Calculated properties

## InMg2SbTe2 (P3m1, No. 156), carriers: holes
hybrid DFT (HSE06) results
minimum effective mass of holes over all directions at the HSE06 level: 0.15 mₑ
assured HSE06 hole DOS effective mass: 0.52 mₑ
p-type Fermi surface complexity factor calculated with the HSE06 hybrid functional: 3.5
assured p-type complexity factor at the HSE06 level: 3.5
smallest HSE06-calculated vertical energy distance from the hole band to the next band near the VB edge: 0.28 eV

## Nb2O10ThW (Cmm2, No. 35), carriers: holes
hybrid DFT (HSE06) results
minimum effective mass of holes over all directions at the HSE06 level: 0.28 mₑ
m_h* in the heaviest direction (HSE06): 41.29 mₑ
assured HSE06 hole DOS effective mass: 2.57 mₑ
p-type Fermi surface complexity factor calculated with the HSE06 hybrid functional: 9.1
assured p-type complexity factor at the HSE06 level: 6.1
smallest HSE06-calculated vertical energy distance from the hole band to the next band near the VB edge: 1.54 eV

## AsMoNbO10Zr (P42, No. 77), carriers: holes
hybrid DFT (HSE06) results
minimum effective mass of holes over all directions at the HSE06 level: 0.20 mₑ
assured HSE06 hole DOS effective mass: 2.89 mₑ
p-type Fermi surface complexity factor calculated with the HSE06 hybrid functional: 20.4
assured p-type complexity factor at the HSE06 level: 11.2
smallest HSE06-calculated vertical energy distance from the hole band to the next band near the VB edge: 0.29 eV

## In4S3 (Pnnm, No. 58), carriers: holes
hybrid DFT (HSE06) results
minimum effective mass of holes over all directions at the HSE06 level: 0.20 mₑ
m_h* in the heaviest direction (HSE06): 1.60 mₑ
assured HSE06 hole DOS effective mass: 0.53 mₑ
p-type Fermi surface complexity factor calculated with the HSE06 hybrid functional: 1.7
assured p-type complexity factor at the HSE06 level: 1.7
smallest HSE06-calculated vertical energy distance from the hole band to the next band near the VB edge: 0.06 eV